Simulation summary

compound, symmetry, case, method, result
Hf2RuSi2, P4/mbm, "(100) surface, 18.8 Å film", DFT (LDA), calculated VBM–CBM gap 0.00 eV
Ba2NiZn, R3m, -, SevenNet-0 (machine-learned potential), average volume per atom 35.8 Å³ per atom
Ga3Co4Ta, "I4/mmm, tetragonal", "(100) surface, 10.2 Å slab", DFT-r2SCAN, average distance from each atom to its closest neighbor 2.477 Å; distance between the top and bottom atomic planes of the slab 8.523 Å; closest atom–atom distance 2.422 Å
MnBaPF, "P4/nmm, tetragonal", "(100) surface, 7.9 Å slab", DFT (LDA), density of states N(E) averaged over approximately EF ± 0.2 eV 0.779 states/eV per atom; spin polarization near EF -36.18 %; largest atomic spin magnetic moment 2.991 μB
HfNbZr2Ti4As4, Amm2, -, PET-MAD-S 1.6 (machine-learned potential), average volume per atom 17.3 Å³ per atom
TcRb2Br2I4, "C2/m, monoclinic", -, r2SCAN+D3(BJ), average volume per atom 35.7 Å³ per atom
HfNiAl, P-62m, "Ag substituting for Ni (6-fold site), 1 in 9", DFT-r2SCAN, substitutional energy 2.00 eV
Sn4Fe, "P4/mcc, tetragonal", -, DFT-PBEsol, average volume per atom 22.0 Å³ per atom